Computed values

When Al3Ba on amorphous Al2O3 is calculated with r2SCAN meta-GGA (remark: a learned potential made the glass), the metal work function after separation from the dielectric is 2.31 eV and the work of adhesion W$_{ad}$ for rigid separation is 1.25 J/m2. We ran r2SCAN meta-GGA on Sb$_3$Hf on top of amorphous HfO$_2$ (remark: a learned potential made the glass) and found that its metal work function after separation from the dielectric is 4.21 eV and its work of adhesion W$_{ad}$ for rigid separation is 1.07 J/m2. We ran r2SCAN meta-GGA on CrMo on top of amorphous HfO$_2$ (remark: a learned potential made the glass) and found that its metal work function after separation from the dielectric is 4.02 eV and its work of adhesion W$_{ad}$ for rigid separation is 2.74 J/m2. We ran r2SCAN meta-GGA on Cu on amorphous Al2O3 (remark: a learned potential made the glass) and found that its metal work function after separation from the dielectric is 4.30 eV and its work of adhesion W$_{ad}$ for rigid separation is 1.10 J/m2. We ran r2SCAN meta-GGA on OsRh on top of amorphous HfSiO$_4$ (remark: a learned potential made the glass) and found that its metal work function after separation from the dielectric is 4.63 eV and its work of adhesion W$_{ad}$ for rigid separation is 0.978 J/m2. We ran r2SCAN meta-GGA on Re$_3$Hf on top of amorphous HfO$_2$ (remark: a learned potential made the glass) and found that its metal work function after separation from the dielectric is 3.71 eV and its work of adhesion W$_{ad}$ for rigid separation is 3.96 J/m2. When PtTi on top of amorphous HfSiO$_4$ is calculated with r2SCAN meta-GGA (remark: a learned potential made the glass), the metal work function after separation from the dielectric is 3.54 eV and the work of adhesion W$_{ad}$ for rigid separation is 2.16 J/m2. We ran r2SCAN meta-GGA on Pt$_3$Tl on top of amorphous HfO$_2$ (remark: a learned potential made the glass) and found that its metal work function after separation from the dielectric is 4.46 eV and its work of adhesion W$_{ad}$ for rigid separation is 0.704 J/m2. We ran r2SCAN meta-GGA on Ir3In on amorphous Al2O3 (remark: a learned potential made the glass) and found that its metal work function after separation from the dielectric is 4.40 eV and its work of adhesion W$_{ad}$ for rigid separation is 0.878 J/m2. We ran r2SCAN meta-GGA on SnZn on amorphous ZrO2 (remark: a learned potential made the glass) and found that its metal work function after separation from the dielectric is 4.14 eV and its work of adhesion W$_{ad}$ for rigid separation is 0.716 J/m2. We ran r2SCAN meta-GGA on Au$_3$Ta on top of amorphous ZrO$_2$ (remark: a learned potential made the glass) and found that its metal work function after separation from the dielectric is 4.62 eV and its work of adhesion W$_{ad}$ for rigid separation is 1.43 J/m2. We ran r2SCAN meta-GGA on NiPt on top of amorphous ZrO$_2$ (remark: a learned potential made the glass) and found that its metal work function after separation from the dielectric is 4.81 eV and its work of adhesion W$_{ad}$ for rigid separation is 1.80 J/m2. When Ti$_3$Ga on top of amorphous HfSiO$_4$ is calculated with r2SCAN meta-GGA (remark: a learned potential made the glass), the metal work function after separation from the dielectric is 3.62 eV and the work of adhesion W$_{ad}$ for rigid separation is 1.75 J/m2. When IrOs on top of amorphous HfO$_2$ is calculated with r2SCAN meta-GGA (remark: a learned potential made the glass), the metal work function after separation from the dielectric is 4.98 eV and the work of adhesion W$_{ad}$ for rigid separation is 2.14 J/m2. We ran r2SCAN meta-GGA on Sc$_3$Pt on top of amorphous ZrO$_2$ (remark: a learned potential made the glass) and found that its metal work function after separation from the dielectric is 3.18 eV and its work of adhesion W$_{ad}$ for rigid separation is 4.36 J/m2. When AuPt on top of amorphous ZrO$_2$ is calculated with r2SCAN meta-GGA (remark: a learned potential made the glass), the metal work function after separation from the dielectric is 5.25 eV and the work of adhesion W$_{ad}$ for rigid separation is 0.971 J/m2. When Y$_3$Ir on top of amorphous Al$_2$O$_3$ is calculated with r2SCAN meta-GGA (remark: a learned potential made the glass), the metal work function after separation from the dielectric is 2.87 eV. When La$_3$Au on top of amorphous Al$_2$O$_3$ is calculated with r2SCAN meta-GGA (remark: a learned potential made the glass), the metal work function after separation from the dielectric is 2.66 eV. We ran r2SCAN meta-GGA on Ir$_3$Ta on top of amorphous HfO$_2$ (remark: a learned potential made the glass) and found that its metal work function after separation from the dielectric is 4.59 eV and its work of adhesion W$_{ad}$ for rigid separation is 2.48 J/m2. When CaMg on top of amorphous Al$_2$O$_3$ is calculated with r2SCAN meta-GGA (remark: a learned potential made the glass), the metal work function after separation from the dielectric is 2.80 eV. We ran r2SCAN meta-GGA on AlTi on top of amorphous Al$_2$O$_3$ (remark: a learned potential made the glass) and found that its metal work function after separation from the dielectric is 3.95 eV and its work of adhesion W$_{ad}$ for rigid separation is 1.87 J/m2. We ran r2SCAN meta-GGA on Ca on top of amorphous ZrO$_2$ (remark: a learned potential made the glass) and found that its metal work function after separation from the dielectric is 2.89 eV. When CaLa on top of amorphous HfSiO$_4$ is calculated with r2SCAN meta-GGA (remark: a learned potential made the glass), the metal work function after separation from the dielectric is 2.70 eV. When AgIn on top of amorphous Al$_2$O$_3$ is calculated with r2SCAN meta-GGA (remark: a learned potential made the glass), the metal work function after separation from the dielectric is 4.01 eV and the work of adhesion W$_{ad}$ for rigid separation is 0.450 J/m2. We ran r2SCAN meta-GGA on Au$_3$Hf on top of amorphous Al$_2$O$_3$ (remark: a learned potential made the glass) and found that its metal work function after separation from the dielectric is 4.25 eV and its work of adhesion W$_{ad}$ for rigid separation is 1.43 J/m2. When IrTa on top of amorphous Al$_2$O$_3$ is calculated with r2SCAN meta-GGA (remark: a learned potential made the glass), the metal work function after separation from the dielectric is 4.09 eV and the work of adhesion W$_{ad}$ for rigid separation is 2.84 J/m2. When BaLa on top of amorphous HfSiO$_4$ is calculated with r2SCAN meta-GGA (remark: a learned potential made the glass), the metal work function after separation from the dielectric is 2.32 eV. We ran r2SCAN meta-GGA on La$_3$Ir on top of amorphous Al$_2$O$_3$ (remark: a learned potential made the glass) and found that its metal work function after separation from the dielectric is 2.60 eV. We ran r2SCAN meta-GGA on Pt$_3$Re on top of amorphous Al$_2$O$_3$ (remark: a learned potential made the glass) and found that its metal work function after separation from the dielectric is 5.13 eV and its work of adhesion W$_{ad}$ for rigid separation is 1.26 J/m2. We ran r2SCAN meta-GGA on Re on top of amorphous Al$_2$O$_3$ (remark: a learned potential made the glass) and found that its metal work function after separation from the dielectric is 4.48 eV and its work of adhesion W$_{ad}$ for rigid separation is 2.31 J/m2. We ran r2SCAN meta-GGA on LaPt on top of amorphous ZrO$_2$ (remark: a learned potential made the glass) and found that its metal work function after separation from the dielectric is 2.76 eV and its work of adhesion W$_{ad}$ for rigid separation is 3.35 J/m2. When Pt$_3$Au on top of amorphous ZrO$_2$ is calculated with r2SCAN meta-GGA (remark: a learned potential made the glass), the metal work function after separation from the dielectric is 5.29 eV and the work of adhesion W$_{ad}$ for rigid separation is 1.26 J/m2.